Simulation summary

Task: estimate the DFT (HSE06) result for iron chromium oxide (FeCrO4) [I-4] (start: HSE06).
Answer: band gap of the HSE06 run from which G0W0 starts 1.57 eV

Task: estimate the DFT (HSE06) result for rhombohedral LaCrO3.
Answer: band gap of the HSE06 run from which G0W0 starts 4.49 eV

Q: What does DFT (HSE06) give for chromium niobium oxide (CrNbO4) [Cmmm] (start: HSE06)?
A: The band gap of the HSE06 run from which G0W0 starts is 2.18 eV.

Task: estimate the DFT (HSE06) result for RbCrS2 [R-3m] (start: HSE06).
Answer: band gap of the HSE06 run from which G0W0 starts 2.49 eV

Task: estimate the DFT (HSE06) result for CoF2 [I-42d] (start: HSE06).
Answer: band gap of the HSE06 run from which G0W0 starts 4.76 eV

Task: estimate the DFT (HSE06) result for LiAgCrF6 [C2] (start: HSE06).
Answer: band gap of the HSE06 run from which G0W0 starts 1.30 eV

Q: What does DFT (HSE06) give for CdFeF4 [P2/c] (start: HSE06)?
A: The band gap of the HSE06 run from which G0W0 starts is 2.20 eV.

Task: estimate the DFT (HSE06) result for cadmium manganese oxide (Cd3Mn2O5) [C2/m] (start: HSE06).
Answer: band gap of the HSE06 run from which G0W0 starts 0.94 eV